Simulation summary

Compound, Symmetry, Theory, Short-wavelength limit of anomalous group-velocity dispersion in a waveguide [nm]
SrCa3Hf4O12, Pm, "MPB, on r²SCAN with the gap of HSE06", 561